First-principles data

Ir(PF3)4 adsorbed on Ir(111) precovered with 5.0 P per nm², 1.61 nm² cell; RPBE//rev-vdW-DF2 (remark: the same calculation in rev-vdW-DF2 missed its lab check on clean surfaces); reaction energy to form it from solid iridium and gaseous HF, PH$_{3}$ and H$_{2}$: -4.83 eV
hafnium monocarbide [No. 225], indium atom occupying a carbon lattice site, chemical potentials bounded by the elemental phases or spontaneous vacancy formation, competing compounds not considered; r2SCAN (remark: not checked against measurements); solution energy of In under Hf-rich conditions, relative to bulk In: 5.38 eV; solution energy of In under C-rich conditions, relative to bulk In: 6.83 eV
uncovered (110) face of molybdenum, Hf atom (bonded to 4 N) of intact adsorbed Hf(NEt2)4, surface coverage 0.65 nm⁻²; PBEsol ΔSCF on r²SCAN+rVV10 geometries (remark: its lab check passed, but had no case like this; its calibration, in a metal, may not carry over; less sure for a transition metal in a compound); E$_{B}$(Hf 4f7/2) (E$_{F}$ = 0, calibrated to one experimental line): 15.28 eV
nickel disilicide [No. 225], indium atom occupying a nickel lattice site; RPBE on r²SCAN geometries (remark: not checked against measurements); heat of solution of indium (references: bulk In and bulk Ni): 4.88 eV
amorphous indium gallium zinc oxide with an atomic ratio of In:Ga:Zn = 2:3:1, O atom (neighbours Ga at 1.82 Å (which has 4 O), Zn at 1.94 Å (4 O), In at 2.08 Å (5 O)), defect-free, melt-quenched sample 8, broadened by 1 eV, energy scale aligned to the experimental peak of ZnO; r²SCAN with a full core hole (remark: such values missed their lab check; a learned potential made the glass); position of the 5th of 5 absorption peaks at the O K edge: 545.2 eV
CuAu-I ordered As$_{2}$GaIn, sulfur atom occupying an arsenic lattice site paired with an indium-site vacancy, ordered alloy, lowest-energy configuration for each charge state; r2SCAN (remark: not checked against measurements); P$_{min}$ (q = -2, E$_{F}$ at VBM), lowest principal value of the elastic dipole tensor P$_{ij}$ (P > 0 for expansion): -13.7 eV; intermediate principal value of the force dipole tensor (elastic dipole, positive for dilation of the crystal) in the -2 charge state, E$_{F}$ at the valence band top: -13.5 eV; largest eigenvalue of the defect force-dipole tensor at charge -2, with the Fermi level at the valence band edge (positive when the defect expands the lattice): -5.6 eV
amorphous InGaO_x (In/Ga = 3/1), O atom (neighbours In at 2.05 Å (which has 5 O), In at 2.11 Å (6 O), In at 2.12 Å (5 O)), defect-free, melt-quenched sample 8, broadened by 1 eV, energy scale aligned to the experimental peak of ZnO; r²SCAN with a full core hole (remark: not checked against measurements; a learned potential made the glass); absolute height of the 1st of 5 peaks in the oxygen K-edge absorption spectrum: 1.13 Mb; cross section at the 2nd of 5 maxima in the O K-edge NEXAFS: 0.88 Mb; σ$_{abs}$ at the 3rd of 5 O K-edge peaks: 0.53 Mb; absolute height of the 4th of 5 oxygen K-edge XAS peaks: 0.48 Mb; absolute height of the 5th of 5 oxygen K-edge XAS peaks: 0.50 Mb
Pr-substituted polar orthorhombic Hf$_{0.5}$Zr$_{0.5}$O$_{2}$ with Pr on 18.8% of cation sites and 4.69% of the O sites vacant to compensate it, fully relaxed, one Hf$_{13}$Zr$_{13}$Pr$_{6}$O$_{61}$ SQS, uniform switching through the tetragonal P4_2/nmc structure; HSE06 on r²SCAN+rVV10 geometries (remark: not checked against measurements; the polar phase is strongly distorted; the tetragonal structure is distorted; the reversed state isn't stable); barrier height to the tetragonal (t) phase: 7.8 meV per formula unit
reaction SiH$_{3}$N(CH$_{3}$)$_{2}$* → N(CH$_{3}$)$_{2}$* + SiH$_{3}$* on Co/Si-terminated CoSi(100) precovered with 1.3 iPr-amd per nm², 1.56 nm² cell, iPr-amd: N,N'-diisopropylacetamidinate; rev-vdW-DF2 (remark: this method missed its lab check on clean surfaces' barriers; the program warned about an electronic state; only an estimate, as no saddle converged; the clean surface's cell may differ in width); change in transition-state energy from the clean surface, with both energies relative to the gas: 0.95 eV
near-interfacial O_i defect in an a-HfO$_{2}$/a-InGa$_{3}$Zn$_{2}$O$_{8}$ stack, on the amorphous HfO$_{2}$ side of interface 2 at 0.1 Å, 1 In + 2 O neighbours in the +2 state and 2 Ga + 1 In + 1 Zn in the -2 state; HISS (remark: one site in one model; shallow levels aren't counted; the defect moves or rebonds away from this site; its depth differs with its charge); equilibrium trap charge state with E$_{F}$ at E$_{v}$ of a-InGa$_{3}$Zn$_{2}$O$_{8}$: 2 e; stable charge q with the Fermi energy at the amorphous InGa$_{3}$Zn$_{2}$O$_{8}$ conduction-band edge: -2 e
hexagonal lanthana [No. 164], zirconium atom occupying a lanthanum lattice site paired with a hydrogen interstitial defect, charge +1, spin 1/2, about C1 symmetry, nucleus: La with 7 O at 2.33 to 2.94 Å and 1 H at 2.71 Å, 2.71 Å from the atom with the most spin; r²SCAN on HSE06 geometries (remark: this charge is never the stable one); atomic spin population (Voronoi partitioning): 0.035 electrons
ruthenium metal [No. 194], suspended (0001)-oriented film, 2.99 nm in thickness,, 14 atomic layers thick, top surface covered by an ordered fluorine overlayer at 7.9 atoms nm⁻², T = 300 K, current ∥ [1-100]; RPBE on rescaled r²SCAN geometries (remark: not checked against measurements); ballistic conductance per unit width G/W: 53.2 G₀/nm; G$_{ballistic}$/A: 1.37 ×10¹⁵ S/m²; bulk-normalized ballistic conductance per area: 0.989; conductivity relative to bulk at the same constant relaxation time: 0.814; ballistic conductance relative to the clean film along the same crystal direction: 0.944
the reaction tmeda* → CH3N(CH2)CH2CH2N(CH3)CH3* + H* on Co/Si-terminated CoSi2(110), tmeda: tetramethylethylenediamine; optB88-vdW//rev-vdW-DF2 (remark: the same calculation in rev-vdW-DF2 missed its lab check); activation barrier relative to the adsorbed reactant: 1.03 eV; energy of the activated complex relative to the reactant in the gas phase: -0.58 eV
wurtzite aluminum nitride [No. 186], carbon atom occupying a nitrogen lattice site paired with an aluminum-site vacancy, total magnetic moment 0 μB for q = 0 and 1 μB for q = -1, metastable configuration at q = -1; DD-r²SCAN (remark: it has rearranged away from the named sites; one charge is never the lowest (negative U); the same atoms are lower as another defect); mass-weighted displacement ΔQ between charge states 0 and -1: 1.13 amu^½ Å; peak atomic displacement for the 0/-1 charge-state pair: 0.11 angstrom
wurtzite gallium(III) nitride, iron atom occupying a gallium lattice site paired with a nitrogen-site vacancy, spin state with total moment 4 μB for defect charge +2 and 5 μB for defect charge +1; HSE06; mass-weighted displacement ΔQ between charge states +2 and +1: 5.30 amu^½ Å; peak atomic displacement for the +2/+1 charge-state pair: 0.35 angstrom
cubic aluminium phosphide, tantalum atom occupying an aluminum lattice site, q = +2, defect density 1×10²⁰ cm⁻³, RTA at 300 K, without phonon-carrier scattering; HSE06 (partly with r²SCAN force constants) + T-matrix and Boltzmann transport (remark: the same calculation in r2SCAN missed its lab check on dopants that give free carriers; the defect's scattering is probably a little low; from a small supercell, whose images affect the defect strongly); upper cutoff frequency for 50% of the cumulative phonon thermal conductivity: 3.7 THz; phonon MFP at 50% thermal conductivity accumulation: 55 nm
AlSc [No. 221], vacancy-assisted lanthanum migration, Sc-site substitutional–vacancy pair, vacancy also on the Sc site; r2SCAN (remark: this method missed its lab check; the whole cell distorts, so it may depend on the cell's size; may not be converged with the cell's size; an upper bound); activation energy of diffusion at a fixed vacancy concentration: 1.60 eV
clean GaAs(110), etch step *GaCl2 + HCl(g) → *GaCl2-Cl + H (on 1 As), where Cl is shared with Ga (HCl splitting its H-Cl bond; once the site has reacted with 2 HCl), supercell cross-section 1.35 nm²; rev-vdW-DF2//r²SCAN+rVV10 (remark: not checked against measurements); adsorption energy ΔE$_{ads}$ of the unreacted species (more negative = more strongly bound): -0.37 eV; energy of reaction (infinitely separated reactants to product): -0.76 eV
baddeleyite-type hafnia, sulfur atom occupying an oxygen lattice site paired with a silicon atom occupying a hafnium lattice site, charge 0, on the O site with 4 Hf at 2.14 to 2.25 Å, atom: Si with 4 O at 1.67 to 1.84 Å and 1 S at 2.20 Å, part of the defect; r2SCAN; ground-state q$_{Bader}$(Si): 3.11 e
Ge(100)-(2×1), with one H on each dimer atom, etch step (*Ge)2(*GeH)GeBr + HCl(g) → (*Ge)2GeBrCl + *GeH2 (HCl breaking the Ge-Ge dimer bond), 1.28 nm² cell; HSE06-D3(BJ)//r²SCAN+rVV10 (remark: r2SCAN+rVV10 missed its lab check on barriers; a lower path may exist); activation barrier relative to the adsorbed reactants: 1.63 eV; ΔE‡ measured from the separated reactants: 1.34 eV; activation energy of the reverse reaction: 1.27 eV
InGaZnO$_{4}$ with an amorphous structure, O atom (bonded to 1 In, 1 Ga and 1 Zn; 3.65 Å from the defect) at an O vacancy holding one H (charge -1; as H on metal; the missing O was bonded to 2 Ga and 1 Zn; nearest metals Ga at 1.4 Å, Zn at 1.9 Å, Ga at 2.3 Å, Ga at 3.0 Å and Zn at 3.4 Å); LAK on r²SCAN geometries (remark: such values missed their lab check; a learned potential made the glass; it may ionize in a larger cell; metals trap two of the electrons, and in HSE06 such forms are almost never as stable as charge +1); ¹⁷O QCC (C_Q): 4.49 MHz
the reaction CH3CH* → CH3C* + H* on Si/Ti-terminated C54-TiSi2(131) (axes a < b < c); r²SCAN+rVV10//rev-vdW-DF2 (remark: the same calculation in rev-vdW-DF2 missed its lab check); activation barrier relative to the adsorbed reactant: 0.88 eV
α-quartz silicon dioxide [No. 154], phosphorus atom occupying a silicon lattice site paired with a silicon-site vacancy, total magnetic moment 1 μB for q = -2 and 0 μB for q = -3, metastable configuration at q = -3; HISS (remark: one charge is never the lowest (negative U); an unsure charge correction); mass-weighted displacement ΔQ between charge states -2 and -3: 6.24 amu^½ Å; peak atomic displacement for the -2/-3 charge-state pair: 0.83 angstrom
zinc telluride [No. 216], potassium interstitial defect; DD-RSH-CAM; d$_{min}$(K–Zn), q = +1: 2.87 angstrom
H at an interstitial site in amorphous In-Sc oxide (In:Sc = 5:1 at. ratio), mean across sites, E$_{F}$ at CBM, reservoir ½H$_{2}$; r2SCAN (remark: a learned potential made the glass; not checked against measurements; some of its traps are shallow in r2SCAN, and may ionise in a larger cell); defect formation energy, q = -1: 0.88 eV
electron-attachment-induced cleavage of vapor-phase SnCl$_{3}$(O$_{2}$CH) into neutral SnCl$_{2}$(O$_{2}$CH) and the atomic chlorine anion; CCSD(T)//ωB97X-D3(BJ) (remark: not checked against measurements); thermochemical onset at 0 K: 0.03 eV
amorphous In-Ga-Zn oxide (In:Ga:Zn = 3:2:1), O atom (bonded to 3 In and 1 Ga; 2.59 Å from the defect) at interstitial H (charge -1; as a hydroxyl; nearest metals In at 2.6 Å, Ga at 2.6 Å, In at 2.6 Å, In at 2.6 Å and Ga at 2.9 Å); r2SCAN (remark: such values missed their lab check; a learned potential made the glass; it may ionize in a larger cell; metals trap two of the electrons, and in HSE06 such forms are almost never as stable as charge +1); ¹⁷O QCC (C_Q): -2.91 MHz; electric field gradient asymmetry parameter: 0.30
Nb(CH$_{3}$)$_{2}$F$_{3}$···Al(CH$_{3}$)$_{2}$F product complex formed by gas-phase ligand exchange between Nb(CH$_{3}$)F$_{4}$ and Al(CH$_{3}$)$_{3}$, singlet state; ωB97M-V//ωB97X-D3(BJ) (remark: not checked against measurements); enthalpy relative to the separated reactants at 298 K: -139.7 kJ mol⁻¹
platinum dialuminide [No. 225], magnesium atom occupying an aluminum lattice site; PBEsol on r²SCAN geometries (remark: not checked against measurements); heat of solution of magnesium (references: bulk Mg and bulk Al): 0.54 eV
otherwise H-terminated Si(110), band of the bend of OH bonded to Si (mixed with the Si-O stretch of OH bonded to Si; motion of the slab's own bonds; one mode per cell) at the reacting site after the step H2O(g) → OH* + H* (at two bonded surface atoms (bare Si and bare Si)), supercell cross-section 1.3 nm²; r²SCAN+rVV10 (remark: the product may have lower forms); share of the assigned vibration in the band: 48 %
aqueous reaction HF + Si(OH)3(Si(OH)3) → SiH(OH)3 + SiF(OH)3, solutes in molecular (undissociated) form, 1 M in pure water, implicit solvation only; LC-ωPBE-D3(BJ)/SMD//B3LYP-D4 (remark: checked against only a few measurements; the continuum hydrates HF too weakly); ΔG at 25 °C: -162.0 kJ mol⁻¹
intermediate for Si-O bond breaking in wet etching of SiO$_{2}$ by aqueous OH⁻ (cluster model Si(OSiH$_{3}$)F$_{2}$-OSiH$_{3}$), 4 further explicit waters, etchant at 1 mol/L, associative path; at this point: adduct; B3LYP-D4/C-PCM; internuclear distance of the scissile Si–O bond to the leaving group: 1.684 angstrom